Simulation summary

Within optB88-vdW, a (101̄0)-oriented Zr₃CuAl₃Si₂ surface (P6̄2m) (17.4 Å film) (remark: doubtful: it includes the strain energy of another functional's geometry) is found to have a surface energy of 1.89 J m-2.

a (110)-oriented Ga₂SiSe surface (I4̄2d) (8.0 Å film) was studied in PET-OMat-S (machine-learned potential), where its surface energy equals 0.59 J m-2.